Within DFT (r2SCAN), Cs2KAlCl6 (Fm-3m, cubic) is found to have a mean atomic volume of 30 Å³/atom.
4H-metallic silver (P6_3/mmc, hexagonal) (+2.4% uniaxial strain along [11-20]) was studied in MACE-MPA-0 (machine-learned potential) (remark: without LO-TO splitting), where its highest-frequency Γ mode without LO–TO splitting equals 146 1/cm.
TiGaSi (Cmcm) (-1.2% biaxial strain in the (001) plane) was studied in DFT (r2SCAN), where its frequency of the lowest Γ-point optical mode (negative values denote imaginary frequencies) equals 111.6 1/cm.
Within optB88-vdW, double perovskite Ba2ScSbO6 (+2.25% biaxial strain in the (001) plane) is found to have a mean atomic volume of 15 Å³/atom.
Mo3In (P4/mmm, tetragonal) was studied in DFT (PBEsol), where its density of electronic states g(E) within roughly 0.2 eV on either side of the Fermi level equals 0.658 states/eV per atom, its mean Fermi speed equals 3.306 10⁵ m/s, its VRH shear modulus G equals 76.08 GPa, its E_VRH equals 200.7 GPa, its elastic stiffness coefficient c11 equals 260.2 GPa and its elastic stiffness coefficient c12 equals 168.9 GPa.
KIrS2 (P-3m1, trigonal) was studied in DFT (PBEsol), where its enthalpy of formation equals -0.8 eV atom⁻¹.
Ac2SeSBr2 (P-4m2, tetragonal) was studied in PBEsol+SOC, where its enthalpy of formation equals -2.1 eV atom⁻¹.
Within r2SCAN+rVV10, chalcopyrite cadmium silicon diarsenide (+1.5% shear strain between [110] and [001]) is found to have an energy difference ΔE with respect to the unstrained lattice of 0.791 meV/atom and a τ of 0.712 GPa.
HfPtSSe3 (P3m1, trigonal) (+4.5% biaxial strain in the (0001) plane) was studied in rMGGAC, where its computed minimum direct energy gap equals 1.286 eV.
Cu2ZrCl6 (R3, rhombohedral) was studied in rVV10, where its enthalpy of formation equals -1.4 eV atom⁻¹.
MgAg2SiSe2S2 (Pc) was studied in AM05, where its mixing energy relative to MgAg2SiSe4 and MgAg2SiS4 in the Pmn21 structure equals 2.625 meV/atom.
Within DFT (PBEsol), SrFe2O6 (P-31m, trigonal) (remark: not the ground state) is found to have a frequency of the lowest Γ-point optical mode (negative values denote imaginary frequencies) of 90.87 1/cm.
Within rVV10, Mg2CdHgTe4 (Pm) (remark: doubtful: it includes the strain energy of another functional's geometry) is found to have an enthalpy of formation of -0.4 eV atom⁻¹.
AuGaSe2 (R-3m) was studied in hybrid DFT (HSE06), where its enthalpy of formation equals -0.4 eV atom⁻¹.
CdHg2MgTe4 (I-4) was studied in hybrid DFT (HSE06) (remark: without LO-TO splitting), where its highest-frequency Γ mode without LO–TO splitting equals 244 1/cm.
Within DFT (PBEsol), TlMgRhI6 (P312) is found to have a mean atomic volume of 37 Å³/atom.